Calculated properties

## Zr4P2Se3S in Pm, -0.75% uniaxial deformation along [100]
MS-B86bl results
calculated bandgap: 0.0 eV

## MgCd5S2Te4 in P3m1
HISS results
calculated bandgap: 1.4 eV

## Cd2Zn2SeTe3 in R3m
evGW0@r2SCAN results
calculated bandgap: 1.3 eV

## intermetallic Zr4InGa in C2/m
HSE12s+SOC results
calculated bandgap: 0.0 eV